Computed values

second transition state in the aqueous cleavage of the Si-Si bond of SiF3-SiH2CH3 (a cluster model of carbon-doped silicon) by OH⁻, 3 further explicit waters, etchant at 1 mol/L, associative path; at this point: Si-Si breaks
functional: B3LYP-D4/C-PCM
Si-Si distance (bond to the leaving group): 3.422 Å
magnitude of the imaginary frequency: 106 cm-1